DFT results

According to r2SCAN meta-GGA, alpha-iron tetraphosphide has a shear elastic modulus of 124 GPa, a Young's modulus of elasticity of 289 GPa, a Poisson ratio (ν) of 0.16, a density of 4.15 g/cm3, a hydrostatic bulk modulus of 143 GPa and a universal anisotropy index A^U of 0.24. In experiments on it, the density is 4.133 g/cm³ (monoclinic).
According to r2SCAN meta-GGA, rhombohedral nickel gallium silicide Ni4Ga3Si in R3 has a shear elastic modulus of 81.4 GPa, a Young's modulus of elasticity of 211 GPa, a Poisson ratio (ν) of 0.30, a density of 8.22 g/cm3, a hydrostatic bulk modulus of 173 GPa and a universal anisotropy index A^U of 0.08.
According to r2SCAN+rVV10, triclinic C8H7CoN3OS2 in P-1 has a shear elastic modulus of 6.0 GPa, a Young's modulus of elasticity of 16.2 GPa, a Poisson ratio (ν) of 0.34, a density of 1.82 g/cm3, a hydrostatic bulk modulus of 13.5 GPa and a universal anisotropy index A^U of 5.2.
At the r2SCAN+rVV10 level, monoclinic gallium aluminum telluride Ga2AlTe3 in C2/m shows a shear elastic modulus of 14.5 GPa, a Young's modulus of elasticity of 35.9 GPa, a Poisson ratio (ν) of 0.24, a density of 4.94 g/cm3, a hydrostatic bulk modulus of 19.1 GPa and a universal anisotropy index A^U of 2.6.